Computed values

crystal, symmetry, system, theory, remark, result
magnesium oxide (MgO), -, "Al_i, charge +3, no free-carrier scattering, 1e20 defects/cm³", r²SCAN + T-matrix and Boltzmann transport, this method missed its lab check on dopants that give free carriers; the defect's scattering is probably a little low, lattice thermal conductivity κ_L at 300 K for a boundary mean free path of 20 nm 13.4 W m⁻¹ K⁻¹; lattice thermal conductivity κ_L at 300 K for a boundary mean free path of 100 nm 19.0 W m⁻¹ K⁻¹; lattice thermal conductivity κ_L at 300 K for a boundary mean free path of 1000 nm 24.5 W m⁻¹ K⁻¹
cubic diamond (carbon), -, "Cr_i, neutral, 1e20 defects/cm³", PBEsol (partly with r²SCAN force constants) + T-matrix and Boltzmann transport, "the same calculation in r2SCAN missed its lab check; from a small supercell, whose images affect the defect strongly; rough, as a distortion around the defect is nearly unstable", lattice thermal conductivity at 300 K with defect scattering from force-constant changes only (defect mass neglected) 287 W m⁻¹ K⁻¹
bixbyite indium oxide, -, "Sc_In, C2-symmetric In site, neutral, 1e20 defects/cm³", HSE06 (partly with r²SCAN force constants) + T-matrix and Boltzmann transport, the same calculation in r2SCAN missed its lab check, lattice thermal conductivity κ_L at 300 K for a boundary mean free path of 20 nm 3.69 W m⁻¹ K⁻¹; lattice thermal conductivity κ_L at 300 K for a boundary mean free path of 100 nm 6.07 W m⁻¹ K⁻¹; lattice thermal conductivity κ_L at 300 K for a boundary mean free path of 1000 nm 10.1 W m⁻¹ K⁻¹
zinc oxide (ZnO), -, "Al_Zn, charge +1, no free-carrier scattering, 1e20 defects/cm³, averaged over directions", HSE06 (partly with r²SCAN force constants) + T-matrix and Boltzmann transport, the same calculation in r2SCAN missed its lab check on dopants that give free carriers; the defect's scattering is probably a little low, lattice thermal conductivity κ_L at 300 K including only the force-constant perturbation of the defect 48.0 W m⁻¹ K⁻¹
c-boron nitride, -, "F_N, neutral, 1e20 defects/cm³", HSE06 (partly with r²SCAN force constants) + T-matrix and Boltzmann transport, "the same calculation in r2SCAN missed its lab check; from a small supercell, whose images affect the defect strongly; rough, as a distortion around the defect is nearly unstable", lattice thermal conductivity at 300 K with defect scattering from the mass difference only 849 W m⁻¹ K⁻¹; lattice thermal conductivity κ_L at 300 K including only the force-constant perturbation of the defect 335 W m⁻¹ K⁻¹
4H-silicon carbide, -, "F_C, 4H polytype, hexagonal (h) C site, charge +1, F relaxed off the site, no free-carrier scattering, 1e20 defects/cm³, averaged over directions", HSE06 (partly with r²SCAN force constants) + T-matrix and Boltzmann transport, "the same calculation in r2SCAN missed its lab check on dopants that give free carriers; the defect's scattering is probably a little low; from a small supercell, whose images affect the defect strongly", lattice thermal conductivity κ_L at 300 K including only the force-constant perturbation of the defect 177 W m⁻¹ K⁻¹
aluminum nitride (AlN), -, "P_i, charge -1, no free-carrier scattering, averaged over directions", r²SCAN + T-matrix and Boltzmann transport, this method missed its lab check on dopants that give free carriers; the defect's scattering is probably a little low, "lattice thermal conductivity κ_L (300 K, 1e17 defects/cm³) 341 W m⁻¹ K⁻¹; phonon thermal conductivity at 300 K and a defect density of 1 × 10¹⁸ cm⁻³ 319 W m⁻¹ K⁻¹; 300 K lattice thermal conductivity at a defect density of 1E19 cm-3 226 W m⁻¹ K⁻¹; κ_L at 300 K with 1 × 10²⁰ defects/cm³ 87.7 W m⁻¹ K⁻¹"
gallium arsenide (GaAs), -, "Sr_Ga, charge -1, Sr relaxed off the site, no free-carrier scattering, 1e20 defects/cm³", HSE06 (partly with r²SCAN force constants) + T-matrix and Boltzmann transport, "the same calculation in r2SCAN missed its lab check on dopants that give free carriers; the defect's scattering is probably a little low; from a small supercell, whose images affect the defect strongly", lattice thermal conductivity κ_L at 300 K for a boundary mean free path of 20 nm 5.19 W m⁻¹ K⁻¹; lattice thermal conductivity κ_L at 300 K for a boundary mean free path of 100 nm 9.05 W m⁻¹ K⁻¹; lattice thermal conductivity κ_L at 300 K for a boundary mean free path of 1000 nm 12.9 W m⁻¹ K⁻¹
beta-silicon nitride, P6_3/m, "As_N, 6h N site, charge +2, As relaxed off the site, like an interstitial beside a vacancy, no free-carrier scattering, 1e20 defects/cm³, averaged over directions", r²SCAN + T-matrix and Boltzmann transport, this method missed its lab check on dopants that give free carriers; this method makes the pure crystal's conductivity far too high, lattice thermal conductivity at 300 K with defect scattering from the mass difference only 99.6 W m⁻¹ K⁻¹
gallium phosphide (GaP), -, "Al_Ga, neutral, 1e20 defects/cm³", r²SCAN + T-matrix and Boltzmann transport, this method missed its lab check, lattice thermal conductivity κ_L at 300 K for a boundary mean free path of 20 nm 7.19 W m⁻¹ K⁻¹; lattice thermal conductivity κ_L at 300 K for a boundary mean free path of 100 nm 18.2 W m⁻¹ K⁻¹; lattice thermal conductivity κ_L at 300 K for a boundary mean free path of 1000 nm 44.6 W m⁻¹ K⁻¹
alpha-Ga2O3, R-3c, "Sb on Ga's site, neutral, 1e20 defects/cm³, averaged over directions", HSE06 (partly with r²SCAN force constants) + T-matrix and Boltzmann transport, the same calculation in r2SCAN missed its lab check, lattice thermal conductivity κ_L at 300 K for a boundary mean free path of 20 nm 5.13 W m⁻¹ K⁻¹; lattice thermal conductivity κ_L at 300 K for a boundary mean free path of 100 nm 7.46 W m⁻¹ K⁻¹; lattice thermal conductivity κ_L at 300 K for a boundary mean free path of 1000 nm 10.6 W m⁻¹ K⁻¹
silicon (Si), -, "Ag_Si, charge +1, no free-carrier scattering", r²SCAN + T-matrix and Boltzmann transport, "this method missed its lab check on dopants that give free carriers; may not be converged in the phonon mesh; rough, as its electronic state depends on the k-points; sensitive to a small gap between the defect's levels", "lattice thermal conductivity κ_L (300 K, 1e17 defects/cm³) 162 W m⁻¹ K⁻¹; phonon thermal conductivity at 300 K and a defect density of 1 × 10¹⁸ cm⁻³ 146 W m⁻¹ K⁻¹; 300 K lattice thermal conductivity at a defect density of 1E19 cm-3 101 W m⁻¹ K⁻¹; κ_L at 300 K with 1 × 10²⁰ defects/cm³ 40.4 W m⁻¹ K⁻¹"
aluminum arsenide (AlAs), -, "Sb_Al, neutral", r²SCAN + T-matrix and Boltzmann transport, this method missed its lab check, "lattice thermal conductivity κ_L (300 K, 1e17 defects/cm³) 99.3 W m⁻¹ K⁻¹; phonon thermal conductivity at 300 K and a defect density of 1 × 10¹⁸ cm⁻³ 91.6 W m⁻¹ K⁻¹; 300 K lattice thermal conductivity at a defect density of 1E19 cm-3 62.0 W m⁻¹ K⁻¹; κ_L at 300 K with 1 × 10²⁰ defects/cm³ 23.3 W m⁻¹ K⁻¹; k_L (300 K, defect conc. 1e21 cm⁻³) 6.53 W m⁻¹ K⁻¹"
zinc-blende boron phosphide, F-43m, "Al_B, neutral, 1e20 defects/cm³", HSE06 (partly with r²SCAN force constants) + T-matrix and Boltzmann transport, the same calculation in r2SCAN missed its lab check, lattice thermal conductivity at 300 K with defect scattering from the mass difference only 402 W m⁻¹ K⁻¹; lattice thermal conductivity κ_L at 300 K including only the force-constant perturbation of the defect 280 W m⁻¹ K⁻¹
germanium (Ge), -, "Ta_Ge, charge -1, 2 unpaired electrons, no free-carrier scattering", r²SCAN + T-matrix and Boltzmann transport, this method missed its lab check on dopants that give free carriers; leaves out scattering by the defect's spin or reorientation, "lattice thermal conductivity κ_L (300 K, 1e17 defects/cm³) 60.3 W m⁻¹ K⁻¹; phonon thermal conductivity at 300 K and a defect density of 1 × 10¹⁸ cm⁻³ 59.2 W m⁻¹ K⁻¹; 300 K lattice thermal conductivity at a defect density of 1E19 cm-3 52.4 W m⁻¹ K⁻¹; κ_L at 300 K with 1 × 10²⁰ defects/cm³ 33.9 W m⁻¹ K⁻¹; k_L (300 K, defect conc. 1e21 cm⁻³) 13.4 W m⁻¹ K⁻¹"
gallium nitride (GaN), -, "Sc_Ga, neutral, averaged over directions", PBEsol (partly with r²SCAN force constants) + T-matrix and Boltzmann transport, "the same calculation in r2SCAN missed its lab check; from a small supercell, whose images affect the defect strongly", "lattice thermal conductivity κ_L (300 K, 1e17 defects/cm³) 224 W m⁻¹ K⁻¹; phonon thermal conductivity at 300 K and a defect density of 1 × 10¹⁸ cm⁻³ 223 W m⁻¹ K⁻¹; 300 K lattice thermal conductivity at a defect density of 1E19 cm-3 215 W m⁻¹ K⁻¹; κ_L at 300 K with 1 × 10²⁰ defects/cm³ 165 W m⁻¹ K⁻¹; k_L (300 K, defect conc. 1e21 cm⁻³) 68.7 W m⁻¹ K⁻¹"